DFT results

orthorhombic BaH₂ (100)/cubic BaTe (100) interface by r2SCAN+rVV10 → work of separation 0.57 J/m², shortest distance across 2.45 Å, interface dipole 0.61 eV
InSe (0001) (P6̄m2)/trigonal HfS₂ (0001) interface by r2SCAN+rVV10 → work of separation 0.22 J/m², shortest distance across 3.49 Å, interface dipole -0.01 eV